Computed values

formula; space group; case; functional; remark; calculated band-gap energy [eV]
MoNiRu intermetallic; P-6m2; -; DFT (LDA); -; 0.0
MgBeGe2As4; I-42m; -; DFT-HSE06; -; 0.5
half-Heusler BiCoHf; F-43m; -; B3PW91; -; 1.7
NOF (nitrosyl fluoride); P2_12_12_1; under an applied pressure of 1.5 GPa; r2SCAN+D3(BJ); doubtful: it relaxed to a cell whose proportions differ from the given one's by over 8%; 3.4